Q: What does r²SCAN give for Cu2Y4Te3 in P-3m1, #164?
A: The total magnetic moment per atom is 0.00 μB per atom.

Task: estimate the r2SCANh result for Sr6BaNa2Si2S7 in P21/m, #11.
Answer: total magnetic moment per atom 0.00 μB per atom

Q: What does r²SCAN give for CuSc3SiS7 in R-3?
A: The total magnetic moment per atom is 0.00 μB per atom.

Q: What does r²SCAN give for BeSiP2 in Pna21?
A: The total magnetic moment per atom is 0.00 μB per atom.

Q: What does r2SCAN+U give for AlNi2KO6 in R-3, #148?
A: The total magnetic moment per atom is 0.00 μB per atom.

Task: estimate the r²SCAN result for CoW3B3 in Cmcm, #63.
Answer: total magnetic moment per atom 0.00 μB per atom

Q: What does r²SCAN give for RbBiSiO5 in Pna21?
A: The total magnetic moment per atom is 0.00 μB per atom.

Task: estimate the r²SCAN result for Lu2ZnSe4 in R-3m.
Answer: total magnetic moment per atom 0.00 μB per atom